crystal	symmetry	method	electronic dielectric constant	ionic dielectric constant	refr. index	birefringence δ	reflectance R (hν < E<sub>g</sub>)	electronic contribution to the polarizability [Å³ per formula unit]
CaPO<sub>3</sub>F·2H<sub>2</sub>O	P-1, #2	r²SCAN and r²SCAN+rVV10	2.36	3.31	1.54	0.044	0.045	8.84
YNi(SO4)(OH)3	Pnma	r²SCAN+U and HSE06	2.87	5.36	1.69	0.017	0.066	11.9
orthorhombic BeSiN<sub>2</sub>	-	r2SCAN	4.27	4.17	2.07	0.042	0.121	4.15
AgAuF<sub>6</sub>	P312, #149	r2SCAN	9.43	3.96	3.07	0.635	0.259	20.7